First-principles data

## lithium zinc thiophosphate (LiZnPS₄) (space group I4̄)
evGW0 from PBE results
minimum direct band gap (evGW0): 5.05 eV

## Ca2VN3 (space group C2/c)
evGW0 from r2SCAN results
minimum direct band gap (evGW0): 3.27 eV

## Sr₂PtH₄ (space group I4/mmm)
evGW0 from PBE results
minimum direct band gap (evGW0): 2.17 eV

## claudetite I (arsenic trioxide)
evGW0 from r2SCAN results
minimum direct band gap (evGW0): 6.39 eV
observed: band gap 4.0 eV (monoclinic)

## Na₇NbSiSe₈ (space group P1)
evGW0 from r2SCAN results
minimum direct band gap (evGW0): 3.61 eV

## SrBeSi₂N₄ (space group P6̄2c)
evGW0 from r2SCAN results
minimum direct band gap (evGW0): 4.91 eV

## zircon-type ZrSiO₄
evGW0 from r2SCAN results
minimum direct band gap (evGW0): 7.95 eV

## orthorhombic zinc silicon nitride
evGW0 from r2SCAN results
minimum direct band gap (evGW0): 5.80 eV